Simulation summary

ScRh2Ge [P4/mmm] was studied in r2SCAN, where its mean atomic volume equals 15 Å³/atom. Within r2SCAN, Pd4AuSb [C2/m] is found to have a mean atomic volume of 16 Å³/atom.